With r2SCAN meta-GGA, we obtain for an O atom (bonded to 1 In and 2 Ga; 3.23 Å from the defect) at an O vacancy (charge 0; the missing O was bonded to 1 In, 1 Ga and 1 Zn; nearest metals Ga at 1.7 Å, Zn at 1.7 Å, In at 2.9 Å, Ga at 3.1 Å and Ga at 3.2 Å) in a-In–Ga–Zn–O with cation ratio In:Ga:Zn = 1:2:1 (remark: not checked against measurements; a learned potential made the glass; includes a lasting rearrangement of the glass; with the core hole its sign may differ) an initial-state O 1s binding-energy shift (relative to its element's mean in the defect-free film) of 0.70 eV and an initial-state O 1s binding-energy shift (relative to the same atom without the defect) of 0.09 eV.
Calculations on an O atom (bonded to 3 In and 1 Ga; 2.84 Å from the defect) at an O vacancy holding two H (charge 0; as two H on metals; the missing O was bonded to 1 In and 2 Ga; nearest metals Ga at 2.0 Å, Ga at 2.1 Å, In at 2.4 Å, In at 2.9 Å and Ga at 3.6 Å) in amorphous In-Ga-O with In:Ga = 2:1 with r2SCAN meta-GGA (remark: not checked against measurements; a learned potential made the glass; with the core hole its sign may differ) yield an initial-state O 1s binding-energy shift (relative to its element's mean in the defect-free film) of 0.48 eV and an initial-state O 1s binding-energy shift (relative to the same atom without the defect) of 0.09 eV.
Calculations on an O atom (bonded to 1 Ga and 3 Zn; 3.44 Å from the defect) at interstitial H (charge -1; as a hydroxyl; nearest metals Zn at 2.4 Å, Ga at 2.5 Å, Ga at 2.6 Å, Zn at 2.7 Å and Ga at 3.0 Å) in amorphous Ga-Zn oxide (Ga:Zn = 1:1) with r2SCAN meta-GGA (remark: not checked against measurements; a learned potential made the glass; metals trap two of the electrons; includes a lasting rearrangement of the glass; without the cell's charged background, about 0.2 eV higher per unit of positive charge; with the core hole its sign may differ) yield an initial-state O 1s binding-energy shift (relative to its element's mean in the defect-free film) of 0.19 eV and an initial-state O 1s binding-energy shift (relative to the same atom without the defect) of 0.11 eV.
Calculations on an O atom (bonded to 3 Ga; 2.48 Å from the defect) at an O vacancy holding two H (charge 0; as two H on metals; the missing O was bonded to 3 Ga; nearest metals Ga at 1.7 Å, Ga at 1.9 Å, Ga at 2.0 Å, Ga at 3.2 Å and Zn at 3.2 Å) in amorphous Ga-Zn oxide (Ga:Zn = 5:1) with r2SCAN meta-GGA (remark: not checked against measurements; a learned potential made the glass; includes a lasting rearrangement of the glass; with the core hole its sign may differ) yield an initial-state O 1s binding-energy shift (relative to its element's mean in the defect-free film) of -0.21 eV and an initial-state O 1s binding-energy shift (relative to the same atom without the defect) of -0.55 eV.